Computed values

wurtzite AlN (P63mc), Cl on N's site, charge -1, spin 1/2, about Cs symmetry, nucleus: Al with 3 N at 1.89 to 1.99 Å and 1 Cl at 2.31 Å, with the most spin by PBEsol on HSE06 geometries -> ²⁷Al quadrupolar coupling constant 6.09 MHz, integrated spin magnetization in the atom's Voronoi volume 0.192 electrons
sapphire (Al₂O₃), magnesium on the aluminum site, charge 0, spin 1/2, about C1 symmetry, nucleus: Al with 6 O at 1.83 to 1.98 Å, 1.87 Å from the atom with the most spin by r2SCAN on HSE06 geometries -> ²⁷Al quadrupolar coupling constant -2.36 MHz, integrated spin magnetization in the atom's Voronoi volume -0.007 electrons